First-principles data

| formula | space group | system | theory | remark | mean outward shift of the defect site's first shell of neighbours [Å] | largest shift of a host atom [Å] |
|---|---|---|---|---|---|---|
| SnSi6 | C2/m, #12 | neutral missing silicon atom (VSi) (site 2 of 6), 42-atom cell | r2SCAN | - | -0.500 | 1.581 |
| CrRb2H5 | P4/mmm, #123 | neutral missing rubidium atom (VRb), 32-atom cell | r2SCAN | not the ground state | 0.159 | 0.305 |
| VIn2MgO6 | R3, #146 | neutral missing indium atom (Va_In) (site 2 of 2), 40-atom cell | r2SCAN | - | 0.079 | 0.249 |
| ZnHgCdS3 | Pmm2, #25 | neutral zinc antisite on the sulfur site (ZnS) (next to 1 Cd, 2 Hg and 1 Zn), 24-atom cell | r2SCAN | - | 0.012 | 0.576 |